Computed values

r2SCAN+rVV10 gives the band of the Si-H stretch of SiH bonded to two Cl and Si (one mode per cell) at the reacting site after the step SiH2Cl2(g) → SiHCl2* + H* (at two neighbouring top atoms (bare Si and bare Si)) on otherwise H-saturated Si(111) surface (1.2 nm² surface cell) (remark: the product may have lower forms) an avg. bond length (stretching bonds) of 1.480 Å and a Cartesian harmonic force constant k coupling the two atoms along their bond of 17.1 eV/Å².

r2SCAN+rVV10 predicts that the band of the O-H stretch of hydrogen-bonded OH bonded to Si (one mode per cell) at the reacting site after the step O-H* + RuCp2 → O-Ru(C5H5)* + CpH on OH-terminated α-cristobalite SiO2(101) with 4.9 single Si-OH groups per nm² (1.6 nm² surface cell) (remark: the product may have lower forms) has an avg. bond length (stretching bonds) of 0.977 Å, a Cartesian harmonic force constant k coupling the two atoms along their bond of 43.5 eV/Å² and a hydrogen-to-oxygen distance in the hydrogen bond of 2.10 Å.